{"formula": "Y₂PCl₂", "sg": "R3̄m, no. 166", "xc": "rev-vdW-DF2", "enthalpy of formation [eV/atom]": -2.13}
{"formula": "AuInO2", "sg": "P63/mmc", "xc": "r²SCAN", "enthalpy of formation [eV/atom]": -1.17}